r2SCAN+rVV10 gives the reaction [C2H4S2]H* + Hf(NMe2)4 → [C2H4S2]Hf(NMe2)3* + HNMe2 (Hf(NMe2)4 = tetrakis(dimethylamido)hafnium) at a full inhibitor layer of 1,2-ethanedithiol (bound by ethanedithiol + NH2* → C2H5S2* + NH3; 3.4 per nm²) on amorphous Si3N4 surface with 4.3 NH2 nm⁻² and 4.3 NH nm⁻² (supercell area of 1.16 nm²) (remark: not checked against measurements; its edge-sharing tetrahedra may be unusually reactive; one patch of a glass that a learned potential made; the reference layer relaxed to a lower form; the slab has a lower form; the top may be a constrained point on the way into the layer) a transition-state energy (relative to the separated reactants) of -0.67 eV and an activation barrier (from the adsorbed state) of 0.15 eV.
r2SCAN+rVV10 gives the reaction [C2H3O2]* + HfI4 → I* + [C2H3O2]HfI3* at a full inhibitor layer of acetic acid (bound by AcOH → C2H3O2* + ½ H2; 6.7 per nm²) on clean (111) facet of Cu (supercell area of 1.48 nm²) (remark: not checked against measurements; the top may be a constrained point on the way into the layer) a transition-state energy (relative to the separated reactants) of -0.24 eV.